Computed values

Q: What does PBEsol give for trigonal ordered Cd0.75Mg0.25Se0.75Te0.25 (P3m1) (+1.5% uniaxial strain along [11-20])?
A: The a is 4.356 Å, the lattice parameter c is 14.19 Å, the calculated density is 5.115 g cm⁻³, the mean nearest-neighbor separation is 2.638 Å, the d_min(Te–first shell) is 2.735 Å and the longest Te bond length in the first coordination shell is 2.806 Å.